Calculated properties

We ran HSE06 on interstitial H near the amorphous SiO<sub>2</sub>/β-Ga<sub>2</sub>O<sub>3</sub>(010) interface (1.6 Å into the amorphous SiO2 from interface 2, bonded to 1 O at charge +1, bonded to 1 Ga at charge -1) (remark: one site in one model; its depth differs with its charge; this method missed its lab check) and found that its ε(+1/-1) above the β-Ga<sub>2</sub>O<sub>3</sub> valence band maximum is 3.78 eV, its transition level below conduction band of β-Ga2O3 (+1/-1) is 0.42 eV, its (+1/-1) charge transition level above the a-SiO<sub>2</sub> VBM is 3.58 eV and its E<sub>C</sub> − E<sub>t</sub> (+1/-1, a-SiO<sub>2</sub>) is 3.90 eV.